Simulation summary

When a (001)-oriented surface of vanadium tungsten silicide (VW4Si10) (space group Fmmm) (thickness t = 11.3 Å) is calculated with N12 (remark: doubtful: it includes the strain energy of another functional's geometry), the E_surf is 2.76 J/m².
We ran DFT-r2SCAN on a (001)-oriented surface of intermetallic IrPd8 (space group I4/mmm) (thickness t = 5.8 Å) and found that its E_surf is 1.83 J/m².
We ran HSEsol on a (101)-oriented surface of intermetallic Y5PdIn4 (space group P4/mmm) (thickness t = 6.9 Å) (remark: doubtful: it includes the strain energy of another functional's geometry) and found that its E_surf is 1.23 J/m².
We ran DFT-PBEsol on a (111)-oriented surface of manganese nitride (Mn8N) (space group Fm-3m) (thickness t = 4.1 Å) (remark: doubtful) and found that its E_surf is 3.23 J/m².
When a (100)-oriented surface of lanthanum gold nitride (LaAuN) (space group P4/nmm) (thickness t = 3.6 Å) is calculated with PET-OMat-S (machine-learned potential), the E_surf is 0.84 J/m².
We ran HSEsol on a (10-11)-oriented surface of titanium selenide (Ti2Se3) (space group R-3c) (thickness t = 5.2 Å) (remark: doubtful: it includes the strain energy of another functional's geometry) and found that its E_surf is 0.55 J/m².
When a (11-20)-oriented surface of ordered InP0.75As0.25 (space group P3m1) (thickness t = 8.4 Å) is calculated with r²SCAN+D3(BJ)-ATM, the E_surf is 0.70 J/m².
We ran HSE03 on a (100)-oriented surface of barium tin niobium oxide (BaSnNb2O8) (space group C2/m) (thickness t = 4.5 Å) (remark: doubtful: it includes the strain energy of another functional's geometry) and found that its E_surf is 1.54 J/m².
When a (010)-oriented surface of scandium platinum aluminum silicide (Sc2Pt4AlSi) (space group Amm2) (thickness t = 8.8 Å) is calculated with optB88-vdW (remark: doubtful: it includes the strain energy of another functional's geometry), the E_surf is 1.94 J/m².
We ran DFT (LDA) on a (11-20)-oriented surface of titanium gallium carbide (Ti6GaC) (space group R-3) (thickness t = 3.9 Å) (remark: doubtful: it includes the strain energy of another functional's geometry) and found that its E_surf is 2.23 J/m².
We ran DFT-PBEsol on a (010)-oriented surface of ordered Mg0.5Zn0.5O (space group Pmc21) (thickness t = 11.2 Å) and found that its E_surf is 1.32 J/m².
When the (100) surface of HgZn2Te3 (space group I-4m2) (4.4 Å film) is calculated with DFT-HSE06, the E_surf is 0.17 J/m².
We ran DFT (LDA) on a (110)-oriented surface of intermetallic AuAl8 (space group I4/mmm) (thickness t = 12.0 Å) (remark: doubtful: it includes the strain energy of another functional's geometry) and found that its E_surf is 1.11 J/m².
When the (11-20) surface of RbGaSbH (space group P3m1) (4.4 Å film) is calculated with DFT-HSE06, the E_surf is 0.33 J/m².
We ran DFT-PBEsol on the (101) surface of YScAs (space group P4/nmm) (10.8 Å film) and found that its E_surf is 1.67 J/m².
We ran r²SCAN+D4 on the (110) surface of NaO2 (space group Pa-3) (7.7 Å film) (remark: doubtful: it includes the strain energy of another functional's geometry) and found that its E_surf is 0.02 J/m².
We ran PET-OMAD-S (machine-learned potential) on a (100)-oriented surface of cesium cadmium arsenide (CsCdAs) (space group P4/nmm) (thickness t = 6.9 Å) and found that its E_surf is 0.38 J/m².
When the (100) surface of TiPt5 (space group Cmmm) (5.8 Å film) is calculated with DFT-PBEsol, the E_surf is 2.48 J/m².
When a (100)-oriented surface of tantalum boride (TaB2) (space group I41/amd) (thickness t = 7.9 Å) is calculated with PET-MAD-S 1.6 (machine-learned potential), the E_surf is 2.63 J/m².
When a (11-20)-oriented surface of intermetallic NiAgCu2 (space group R3m) (thickness t = 3.9 Å) is calculated with DFT-PBEsol, the E_surf is 1.69 J/m².
We ran MACE-MPA-0 (machine-learned potential) on a (101)-oriented surface of Zn2SiO4 (space group I-42m) (thickness t = 12.1 Å) and found that its E_surf is 0.64 J/m².
When a (100)-oriented surface of lanthanum ruthenium cobalt boride (LaRuCoB2) (space group I-4m2) (thickness t = 9.4 Å) is calculated with DFT-HSE06 (remark: doubtful: it includes the strain energy of another functional's geometry), the E_surf is 2.32 J/m².
We ran DFT (LDA) on a (010)-oriented surface of strontium calcium oxide (Sr5CaO6) (space group C2/m) (thickness t = 10.8 Å) (remark: doubtful: it includes the strain energy of another functional's geometry) and found that its E_surf is 1.30 J/m².
We ran DFT-PBEsol on a (010)-oriented surface of Sc3GeTe2 (space group C2/c) (thickness t = 6.0 Å) and found that its E_surf is 1.43 J/m².